Calculations on the reaction O-AlMe2* + N2H4 → O-AlMe(NHNH2)* + CH4 (co-reactant's ligand exchange; following O-H* + AlMe3 → O-AlMe2* + CH4; the grafted Al is bonded to one O and one OH of the surface) on α-cristobalite SiO2(101) with single silanols (one OH per surface Si) at 4.9 per nm² (in-plane supercell area 1.63 nm²) with transition-state theory on rev-vdW-DF2//r2SCAN+rVV10 (remark: r2SCAN+rVV10 missed its lab check on barriers) yield a log10[k(100 °C)/s⁻¹], starting from the adsorbed state of 2.7, a log10[k(200 °C)/s⁻¹], starting from the adsorbed state of 4.6, a log10[k(300 °C)/s⁻¹], starting from the adsorbed state of 5.8 and a log10[k(400 °C)/s⁻¹], starting from the adsorbed state of 6.7.
Calculations on a slab model of the orthorhombic Pca21 Hf0.5Zr0.5O2 (111) surface (free-standing, 5 cation layers) ([001] polar axis, layer-by-layer Hf/Zr ordering, biaxial strain ε = +3%, adsorbate-free) with LDA on r2SCAN+rVV10 geometries (remark: not checked against measurements) yield an excess energy of the equally strained parent bulk over the zero-strain bulk monoclinic polymorph (P21/c) of 138.3 meV per cation and a vacuum level step across the film (positive-polarization side minus negative-polarization side) of -0.47 eV.
Calculations on splitting of RhH(CO)4* into co-products RhH(CO)3* and CO* on the (111) face of rhodium with RPBE//rev-vdW-DF2 (remark: this method puts whole depositions too far uphill; a bond is so stretched that an adsorbate may be little more than its pieces) yield a reaction energy for separately adsorbed reactants and products of -1.08 eV.
With ωB97M-V/C-PCM//B3LYP-D4 with no outer waters, we obtain for CeF2(H2O)6+ + F- = CeF3(H2O)3 + 3 H2O (aqueous) (remark: the same calculation in ωB97M-V/SMD missed its lab check) a base-10 logarithm of the binding constant K at 25 °C of 12.3.
With B2GP-PLYP-D3(BJ)//ωB97X-D3(BJ), we obtain for the ionizing collision of an electron with a free HfF2(OH)2 molecule producing HfF(OH)2 + F⁺ + 2e (remark: not checked against measurements) a thermochemical threshold E_th(0 K) of 24.30 eV.
With ωB97M-V without VV10//ωB97X-D3(BJ), we obtain for gaseous CoCl2(NMe3) (name: dichloro(trimethylamine)cobalt) (remark: not checked against measurements) an average static electronic dipole polarizability of 15.1 Å3.
With PW6B95-D3(BJ)//ωB97X-D3(BJ), we obtain for the product complex of the gas-phase reaction Hf(N(CH3)2)3Cp + C6H5OH → Hf(OC6H5)(N(CH3)2)2Cp + HN(CH3)2 (singlet; second reactant: a molecular model of a phenolic hydroxyl; surface modeled: an oxidised carbon mask, or a resist) (remark: not checked against measurements) a H − H(separated reactants) at 298 K of -130.8 kJ/mol.
With PBEsol on r2SCAN geometries, we obtain for an extra Cu atom in amorphous SiOₓ with x = 1.5 (net charge +1, Fermi energy at midgap, cell average over ground-state sites) (remark: not checked against measurements; the glass is a bond-switching model; the glass settled further in some cells) an E_sol (ref. bulk Cu) of 2.43 eV and a solution energy relative to an isolated Cu atom of -1.65 eV.
With a collision-limit estimate on CCSD(T)//PBE0-D3(BJ), we obtain for the gas-phase reaction AlH3 → AlH2 + H (remark: not checked against measurements) a log10 of an upper bound on the high-pressure rate constant in s⁻¹ at 200 °C of -22.2, a log10 of an upper bound on the high-pressure rate constant in s⁻¹ at 300 °C of -15.4 and a log10 of an upper bound on the high-pressure rate constant in s⁻¹ at 400 °C of -10.5.
With RPBE on rescaled PBEsol geometries, we obtain for the (6 5 -1) surface of W (Im-3m) (unreconstructed, vicinal to (110)) (remark: not checked against measurements) an electron work function of 4.52 eV.
With r2SCAN, we obtain for a silicon-on-nitrogen antisite in beta-silicon nitride (P6_3/m, hexagonal) (3-fold Si-coordinated N site, mean distance 1.74 Å, total magnetic moment 1 μB for q = 0 and 0 μB for q = -1, metastable configuration for q = 0) (remark: one charge is never the lowest (negative U); this method missed its lab check) a (−/0) CTL above the VBM of 1.89 eV and a (−/0) CTL below the CBM of 3.10 eV.
Calculations on the reaction CH3OH* → CH3* + OH* on Si-terminated IrSi(011) (axes b < a < c) with rev-vdW-DF2 (remark: not checked against measurements) yield a reaction energy for separately adsorbed reactants and products of -1.69 eV.
With transition-state theory on HSE06-D3(BJ)//r2SCAN+rVV10, we obtain for the reaction MoCl5 → MoCl4* + Cl* at a full inhibitor layer of aniline (bound by aniline + OH* → C6H6N* + H2O; 4.5 per nm²) on amorphous Al2O3 with 7.2 OH/nm² (1.11 nm² surface unit cell, gas-phase pressure of 10 Pa) (remark: not checked against measurements; a structure isn't fully relaxed; from a constrained structure, not a true saddle; its electronic state is in doubt; one patch of a glass that a learned potential made; the final products' energy is unknown; the slab has a lower form; with estimated vibrations) a log10(r_net / s⁻¹) per site at 250 °C, competing reactions neglected of -28.6, a log10(r_net / s⁻¹) per site at 400 °C, competing reactions neglected of -22.8 and a log10(r_net / s⁻¹) per site at 550 °C, competing reactions neglected of -19.0.
Calculations on NiAl (Pm-3m) (in tension along [100], other stresses relaxed) with r2SCAN yield a stored elastic energy at 15% elongation of 56.0 meV/atom, a stored elastic energy at 17.5% elongation of 72.0 meV/atom, a stored elastic energy at 20% elongation of 89.5 meV/atom, a stored elastic energy at 22.5% elongation of 108.8 meV/atom, a stored elastic energy at 25% elongation of 129.7 meV/atom and a stored elastic energy at 27.5% elongation of 153.6 meV/atom.
With r2SCAN+rVV10, we obtain for the 180° domain wall on (11-20) in wurtzite AgI (the armchair inversion boundary, at +3% biaxial strain across the polar axis) (remark: not checked against measurements; small changes of the gap are unreliable) a calculated band gap (of a single domain, on the supercell's k-mesh) of 1.82 eV, a calculated band gap (with the walls, on the supercell's k-mesh) of 1.79 eV, an E_VBM − E_VBM(single domain) of -0.02 eV and an E_c − E_c(single domain) of -0.05 eV.
With DD-RSH-CAM, we obtain for a sodium interstitial in ScAl7N8 (Cm, monoclinic) (atomically ordered alloy) (remark: a lower state may be missing; the carriers may be the host's own; this method missed its lab check on levels) a spectral width of the emission at T = 300 K (h⁺ capture, initial q = 0) of 0.72 eV.